First-principles data

Formula	Space group	Method	Mean energy to give off all its H2 [eV per molecule]	Mass that it can give off as H2 [%]
orthorhombic KGaH4	Pnma	r²SCAN	0.57	3.57
cubic Sc4H7	P-43m	r²SCAN	2.25	3.78
tetragonal K3Mg2H7	I4/mmm	r²SCAN	1.22	4.08
cubic Cs2SiH6	Fm-3m	r²SCAN	0.74	2.02
LiBH4	Ama2	r²SCAN	0.88	18.51
NaBH4	Pnma	r²SCAN	1.07	10.66
trigonal K2LiMnH6	P-3m1	r²SCAN	0.97	4.14
trigonal NaFeAlH6	P312	r²SCAN	0.45	5.41
cubic NaBaAlH6	F-43m	r²SCAN	1.05	3.13
cubic LiYRuH6	F-43m	r²SCAN	1.65	2.98